Simulation summary

Compound  Space group  System  Theory  Remark  Result
amorphous phase of Hf2Si2O5N2  -  reaction Si-N + H2 → Si-H + H-N of one molecule with one Si-N bond, at one 1.74 Å bond picked as typical, with the attacked Si bonded to 1 O and 3 N, and the leaving N to 2 Si and 1 Hf at angles of 91° and 138° to the bond, at the transition state  r²SCAN+rVV10  a learned potential made the glass; other bonds change too; the attacked bond doesn't fully break  Bader charge on the attacked Si atom 3.10 e; atoms-in-molecules (AIM) net charge of the leaving nitrogen -1.90 e; Bader charge of the molecule's attacking hydrogen -0.46 e; QTAIM charge of the transferred H atom 0.25 e
diffusion of Sn along the Cu(111)–TaN(0001) coincidence boundary, with N-terminated WC-type TaN  -  4:3 surface unit cells, twist angle 30°, in-plane strain in TaN of -0.6% and -0.6%  DFT (r2SCAN)  this method missed its lab check; an idealized interface  activation energy for migration of the Sn–vacancy pair on Cu sites along [-101] 1.00 eV; activation energy for migration of the Sn–vacancy pair on Cu sites along [1-21] 1.00 eV
vanadium(III) nitride (VN)  Fm-3m, #225  under uniaxial tension along [110], all other stress components relaxed  DFT (r2SCAN)  in r2SCAN the structure is unstable, or nearly so, even before it's strained  lateral strain in the [001] direction at 30% elongation -6.0 %; lateral strain in the [001] direction at 32.5% elongation -6.5 %; lateral strain in the [001] direction at 35% elongation -6.8 %; lateral strain in the [001] direction at 37.5% elongation -7.2 %; lateral strain in the [001] direction at 40% elongation -7.5 %; lateral strain in the [001] direction at 42.5% elongation -7.8 %
germanium-I  -  bismuth–carbon defect pair (Bi_Ge–C_Ge), at the measured lattice, charge -1, C3v symmetry, local vibrational mode: the 2nd highest of 2  DFT (r2SCAN)  the structure may be metastable in r2SCAN; may depend on the cell's size and k-points  change in harmonic wavenumber when the defect's carbon-12 atom is replaced by carbon-13 -2.5 1/cm
pristine (100) face of ZrN  -  ordered monolayer of the phosphonic acid C8H19O3P (R-PO(OH)2 → RPO3H* + ½ H2, R = octyl), areal density 3.82 nm⁻², 2-molecule supercell  rev-vdW-DF2  not checked against measurements  ΔE_rxn per molecule (vs uncoated surface + gas, negative if favourable) -4.43 eV; ΔE_rxn per unit area (vs uncoated surface + gas, negative if exothermic) -16.9 eV/nm²; work function Φ of the uncoated substrate 2.73 eV
β-Si3N4(0001) with 6.0 NH2 and 6.0 NH per nm²  -  etch step (*N)2(*NH)GeF + HF(g) + H2O(g) → (*N)2GeF2···*NH2 + H2O(g) (HF adding across the Ge-N back bond (to *NH), with H2O as the proton's relay; Ge in place of the reacting Si atom), 1.50 nm² cell  transition-state theory on HSE06-D3(BJ)//r²SCAN+rVV10 with a CCSD(T) cluster correction  r2SCAN+rVV10 missed its lab check on barriers; a proton is already shared or passed in the adsorbed state  log10 of the rate constant in s⁻¹ for reaction from the adsorbed state at 25 °C -8.0; log10 of the rate constant in s⁻¹ for reaction from the adsorbed state at 250 °C 0.5; log10 of the rate constant in s⁻¹ for reaction from the adsorbed state at 600 °C 5.0
HfSiO4  I41/amd  Y on Hf's site next to interstitial H, charge -1, spin 1/2, about C1 symmetry, nucleus: Y with 8 O at 2.22 to 2.41 Å and 1 H at 2.71 Å, part of the defect, 2.71 Å from the atom with the most spin  hybrid DFT (HSE06)  this charge is never the stable one; the isotropic part lacks core polarization  ⁸⁹Y HFC principal value (smallest in magnitude) 2.52 MHz; ⁸⁹Y principal hyperfine coupling constant (intermediate in magnitude) 2.57 MHz; ⁸⁹Y hyperfine A-tensor eigenvalue of largest magnitude 2.63 MHz
carbon substituting for oxygen together with added hydrogen near the amorphous Al2O3/amorphous In3GaZn2O8 interface  -  0.3 Å into the a-Al2O3 from interface 1  DFT (r2SCAN)  one site in one model; one charge is only metastable; the glass itself may hold the carrier; the passivant doesn't stay bonded at the defect; includes a wider rearrangement of the stack; an unsure charge correction; the same calculation in HSE06 missed its lab check  thermodynamic transition level ε(+7/+5) relative to the valence band maximum of amorphous In3GaZn2O8 1.23 eV